Zr₄TiIn₅ in P4/mmm, (110) surface plane, 4.4-Å-thick slab by HSE06 => calculated band gap E_g 0.00 eV
YAgTeSe in P2/m by HSE06 => ρ_calc 6.204 g/cm3, avg. NN distance r_NN 2.840 Å, mean nearest-neighbour (NN) distance of selenium for a coordination number of 6 3.008 Å, mean nearest-neighbour (NN) distance of tellurium for a coordination number of 6 3.003 Å
Rh5Cu in P4/mmm by r²SCAN+rVV10+SOC => E_form 0.04 eV atom⁻¹
Mo₂SSeTe₂, neutral Mo vacancy (V_Mo) (next to 1 S, 2 Se and 3 Te) in a sheet, supercell of 36 atoms by r²SCAN+D3(BJ) (remark: doubtful) => ionisation energy 5.02 eV
La₂Pt₃SnSi₄ in P4̄m2, neutral Pt vacancy (V_Pt) (5-fold site), 30 atoms per supercell, pure elements as reference by MS-PBEl (remark: doubtful: it includes the strain energy of another functional's geometry) => ΔE_f 2.08 eV
B20 NiSi, In substitutional on Ni (In_Ni), 1 out of 16 by r2SCAN => substitution energy 4.65 eV
In3Al2AsSb4 in C2, (100) surface, 14.9 Å film by HSE06 => avg. NN distance r_NN 2.660 Å, distance between the top and bottom atomic planes of the slab 13.72 Å, minimum distance between any two atoms 2.482 Å
Sr₃Ga₃Ge₂NbO₁₄ in P321, Co substitutional on Ga (Co_Ga), 1 out of 6 by PBEsol (remark: doubtful: two programs disagree under PBEsol) => cell spin magnetic moment 4 μ_B, largest single-site spin moment (m_max) 2.760 μ_B
LiSn3BiTe5, (11-20) film, about 9 Å thick (on the ordered crystal's own axes) by HSE06 => ionisation energy 4.73 eV
Hf5ZrVN7 in R3m by PBEsol+DMFT (remark: not the ground state) => largest long-lived d-shell local moment in the paramagnetic state 1.897 μ_B, maximum instantaneous local moment of a d shell 2.405 μ_B
Cu₂GeS₃ in Fdd2, (010) surface plane, 11.2-Å-thick slab by PET-OMAD-S (machine-learned potential) => surface energy σ 0.42 J m⁻²
MgCd₃SSe₃ in Cm, (010) surface plane, 8.5-Å-thick slab by HSE06 => surface energy σ 0.32 J m⁻²
Ni₄Cu in I4/m, (110) surface plane, 7.8-Å-thick slab by HSE06 (remark: doubtful: the cells may be in different spin or electronic states, so their differences needn't come from the stated change) => density of states N(E) averaged over approximately E_F ± 0.2 eV 0.254 states/eV per atom, spin polarization ratio near the Fermi energy 2.09 %, largest single-site spin moment (m_max) 1.014 μ_B
LaAu6Si2 in P4/mmm, neutral La interstitial, 36-atom cell by r2SCAN => density of states N(E) averaged over approximately E_F ± 0.4 eV 0.338 states/eV per atom
Cd₂HgZn₃S₆ in Pm, neutral antisite Hg on the Cd sublattice (Hg_Cd) (site 2 of 2), supercell of 24 atoms by r2SCAN => mean outward displacement of first-shell atoms from the defect site 0.020 Å, maximum atomic displacement in the host lattice 0.032 Å
CoAl₅ in I4/mcm, neutral Co vacancy (V_Co), supercell of 24 atoms by r2SCAN => mean outward displacement of first-shell atoms from the defect site 0.024 Å, maximum atomic displacement in the host lattice 0.066 Å
Co₃TeO₆ in R3 by PBEsol+DMFT (remark: not the ground state) => largest long-lived d-shell local moment in the paramagnetic state 2.859 μ_B, maximum instantaneous local moment of a d shell 2.889 μ_B
LiMoOsAl in F-43m, In substituting for Al, 1 in 8 by r2SCAN => density of states N(E) averaged over approximately E_F ± 0.4 eV 0.183 states/eV per atom
YbAl₂Si₂ in P3̄m1, (112̄0) surface plane, 4.1-Å-thick slab by HSE06 => calculated band gap E_g 0.88 eV
Fe₂IrCo₂NiGa₂ in P4̄m2, neutral Ir vacancy (V_Ir), 32 atoms per supercell, pure elements as reference by AM05 (remark: doubtful: it includes the strain energy of another functional's geometry) => ΔE_f 1.62 eV
Ta2MoPd in P4/mmm, Sc substituting for Ta, 1 in 16 by r2SCAN => unit-cell edge length a 3.259 Å, c 6.277 Å, average of the 14 shortest interatomic distances from the doping site 3.004 Å, per-atom volume change ΔV/V_0 0.455 %
LaPdSn2 in Cmcm, (001) surface, 9.3 Å film by optB88-vdW => density of states N(E) averaged over approximately E_F ± 0.2 eV 0.570 states/eV per atom
HfTiInN in P-3m1, neutral Hf-on-Ti antisite, 32-atom cell by PBEsol => density of states N(E) averaged over approximately E_F ± 0.4 eV 0.420 states/eV per atom
Cu₄P₄As₃N₅ in P1 by PBEsol (remark: doubtful: the cell and its end members may not have kept one structure) => mixing energy relative to CuPN₂ and CuPAs₂ in the I4̄2d structure 195.4 meV atom⁻¹